Computed values

When the point defect As_Se in ordered GaSe0.25S0.75 (space group P3m1, no. 156) (-2.4% (0001) epitaxial strain, dopant fraction 1/4) is calculated with PBE+D3(BJ), the lattice constant a is 3.546 Å, the lattice constant c is 15.87 Å, the mean distance from the doped site to its 3 nearest neighbours is 2.470 Å and the change in volume per atom is 0.233 %.
When the point defect Pd_Ni in PtNiSi2 (space group Pmn21, no. 31) (-3.6% biaxial strain in the (010) plane (indexed on the ordered cell), 12.5% Pd doping) is calculated with PBE, the lattice constant a is 3.395 Å, the lattice constant b is 5.676 Å, the lattice constant c is 5.627 Å, the mean distance from the doped site to its 10 nearest neighbours is 2.649 Å and the change in volume per atom is 0.946 %.